InGaAl2O6 (Cm) was studied in PBEsol, where its shortest Ga–X distance (X in the first shell) equals 1.818 Å and its longest Ga–neighbour distance in the first coordination sphere equals 1.870 Å. Ag5CuBi2 (Pmm2) was studied in MACE-MPA-0 (machine-learned potential), where its formation energy per atom equals 0.08 eV/atom.